According to LDA, Zn₃Cd₃SeTe₅ (space group P3m1, trigonal) has an E_f of -0.36 eV atom⁻¹.